Computed values

Crystal  Symmetry  Case  Method  Remark  ΔH<sub>f</sub> [eV/atom]
Cr2O5  Pmmn  sheet, 1 layer  rev-vdW-DF2  doubtful  -1.83